DFT results

vdW-DF2 run on thiophene adsorbed on bare W(110), molecular adsorption, coverage 0.88 nm⁻² (remark: at best metastable, as a reacted form is lower in r2SCAN+rVV10) finished: shortest bond length between an C atom of the adsorbate and an W atom of the surface = 2.25 Å